Simulation summary

tetragonal Na2H4InO4Cl (P4/nmm)
functional: DFT-HSE06
unit-cell parameter a: 7.874 Å
lattice constant c: 5.204 Å
mass per unit volume: 2.721 g/cm³
average nearest-neighbor distance: 1.410 Å